GW (G0W0@PBEsol) predicts that CuPt-ordered Ga0.5Al0.5As (at 0.5 GPa) has a calculated Eg (direct) of 1.496 eV. DFT (r2SCAN) predicts that ordered Ta1.5Nb1.5CS2 (P-3m1, #164) has a density of 9.353 g/cc, an average nearest-neighbor distance ⟨dNN⟩ of 2.390 Å, a lattice constant a of 3.150 Å, a c-axis lattice parameter of 20.12 Å and an average of the 6 shortest interatomic distances from the S site of 2.626 Å.